SnCN<sub>2</sub> [Ima2, No. 46] / PET-OMAD-S (machine-learned potential) (remark: without LO-TO splitting) / highest zone-center phonon: 1260 cm⁻¹
ordered In<sub>0.5</sub>Ga<sub>0.5</sub>Se<sub>0.75</sub>Te<sub>0.25</sub> [Cm, No. 8] / PBE+D3(BJ) / formation energy: -0.44 eV per atom
ordered CdTe<sub>0.5</sub>Se<sub>0.5</sub> [P-4m2, No. 115] / mBJ / electron effective mass: 0.16 electron masses
AlMnLa<sub>2</sub>O<sub>6</sub> [P4/mmm, No. 123] / DFT (PBEsol) / lattice constant a: 3.819 Å / lattice constant c: 7.578 Å / density: 6.848 g/cm³ / mean distance to the nearest neighbour: 2.050 Å
SiPCl [P1], -0.8% uniaxial strain along [001] / r2SCAN+D3(BJ) / longest distance from Si to its first shell of neighbours: 2.135 Å / mean transverse strain: 0.126 %
MoSnS<sub>3</sub>Se [P3m1, No. 156], at a pressure of 1.5 GPa / optB88-vdW / volume: 20.8 Å³ per atom
HfSiC<sub>2</sub> [P-4m2, No. 115] / DFT (PBE) / lowest optical phonon at the zone centre (negative if imaginary): 220.3 cm⁻¹
Sn<sub>5</sub>Ge<sub>4</sub>Pb [R3m, No. 160] / SevenNet-l3i5 (machine-learned potential) / lowest optical phonon at the zone centre (negative if imaginary): 15.72 cm⁻¹
GaSbSe<sub>3</sub> [Pnma, No. 62] / PBEsol+D3(BJ)-ATM / calculated band gap: 0.70 eV
ordered NbSeS<sub>0.5</sub>Te<sub>0.5</sub>, two-dimensional (2D) nanosheet, using the Mo<sub>2</sub>Se<sub>2</sub>STe cell parameters / PW91 (remark: doubtful) / work function: 4.88 eV
Sn<sub>2</sub>CuAg<sub>5</sub> [Pmm2, No. 25] / PET-MAD-S 1.6 (machine-learned potential) / bulk modulus: 83 GPa
YDy3Ni4Sb4 [P-43m], at 12 GPa / DFT (PBEsol) / volume: 18.6 Å³ per atom
AlSc<sub>2</sub>Y<sub>3</sub>N<sub>6</sub> [Cm, No. 8], biaxial ε<sub>∥</sub> = +1.6%, (100) plane / MACE-MPA-0 (machine-learned potential) / volume: 13.1 Å³ per atom
Si<sub>2</sub>GeO<sub>6</sub> [C222, No. 21], biaxial ε<sub>∥</sub> = -1%, (001) plane / DFT (PBE) / volume: 14.8 Å³ per atom
ordered Na<sub>0.5</sub>Li<sub>0.5</sub>Cl<sub>0.5</sub>Br<sub>0.5</sub> [R3m, No. 160], uniaxially strained by -2.25% along [0001], zero transverse strain / MS2 / electron effective mass: 0.41 electron masses
Cu<sub>2</sub>Ir [P-3m1, No. 164], biaxial ε<sub>∥</sub> = -1.5%, (0001) plane / DFT (PBEsol) / density of states within about 0.2 eV of the Fermi level: 0.620 states/eV per atom / energy relative to the unstrained cell: 10.53 meV/atom
OsNbLi<sub>2</sub>S<sub>6</sub> [R-3, No. 148], at a pressure of 4 GPa / SevenNet-l3i5 (machine-learned potential) / volume: 16.9 Å³ per atom
CuSr<sub>2</sub>Cl<sub>4</sub>I<sub>2</sub> [I4/mmm, No. 139], at a pressure of 1.5 GPa / CHGNet 0.3.0 (machine-learned potential) / volume: 29.8 Å³ per atom
AlGaBN<sub>3</sub> [Cm, No. 8] / rev-vdW-DF2 / lattice constant a: 14.52 Å / lattice constant b: 2.885 Å / lattice constant c: 8.209 Å / density: 3.315 g/cm³ / mean distance to the nearest neighbour: 1.632 Å / β of the conventional cell: 119.4 °
Al<sub>7</sub>Co [Pmmm, No. 47] / DFT (PBE) / volume: 15.1 Å³ per atom
FeMn<sub>2</sub>Te<sub>3</sub> [R-3c, No. 167], at a pressure of 4 GPa / DFT (PBE) / density of states within about 0.4 eV of the Fermi level: 1.045 states/eV per atom / spin polarisation near the Fermi level: -32.46 % / largest spin moment on one atom: 2.407 μB
ordered Ge<sub>0.25</sub>Si<sub>0.75</sub> [P2/m, No. 10] / optB88-vdW / volume: 21.3 Å³ per atom
AlGaAs2 [Cm] / HSE06 hybrid DFT (remark: doubtful: it includes the strain energy of another functional's geometry) / energy relative to the Cm order with 44% unlike pairs: 0.184 meV/atom
AlGa<sub>2</sub>In<sub>3</sub>P<sub>6</sub> [C222, No. 21], using the In<sub>3</sub>Ga<sub>2</sub>AlAs<sub>6</sub> cell parameters / DFT (PBE) / calculated band gap: 0.59 eV
NbSrSbS<sub>6</sub> [P312, No. 149] / MACE-MPA-0 (machine-learned potential) / lowest optical phonon at the zone centre (negative if imaginary): -52.50 cm⁻¹
SnCdCu<sub>2</sub>O<sub>4</sub> [P-3m1, No. 164], +1.2% [1-100]/[11-20] shear strain / DFT (PBEsol) / magnetic moment: 0.08 μB per atom
ordered Hf<sub>0.5</sub>Zr<sub>0.5</sub>Se<sub>2</sub> [Pc, No. 7], biaxial ε<sub>∥</sub> = +1%, (010) plane / DFT (PBE) / volume: 23.6 Å³ per atom
Al<sub>5</sub>ScN<sub>6</sub> [R3, No. 146], biaxial ε<sub>∥</sub> = +2%, (11-20) plane / DFT-LDA / electron effective mass: 0.88 electron masses
InIO<sub>3</sub> [P6<sub>3</sub>, No. 173] / DFT (PBEsol) / volume: 15.1 Å³ per atom
ordered Sn<sub>0.5</sub>Ge<sub>0.5</sub>Se, two-dimensional (2D) nanosheet / rev-vdW-DF2 / ionization energy: 4.95 eV
Rb3HI2 [P4/mmm] / PBE+D3(BJ) (remark: without LO-TO splitting) / highest zone-center phonon: 580 cm⁻¹
MoRh [P-6m2] / PET-OMat-S (machine-learned potential) / volume: 14.8 Å³ per atom